Computed values

Calculations on Zn_In (8-fold site) in rhombohedral intermetallic Y₃In₄ (R3̄) (site fraction 1/16) with r²SCAN+SOC yield a substitution energy of 0.3 eV.